Calculated properties

(010)-oriented MoWTa$_3$ surface [#12], 4.5 Å thin film | vdW-DF2 (remark: doubtful: it includes the strain energy of another functional's geometry) | surface energy σ: 2.3 J m-2
(100)-oriented AlAg$_2$ surface [#129], 10.0 Å thin film | PET-OMAD-S (machine-learned potential) | surface energy σ: 1.2 J m-2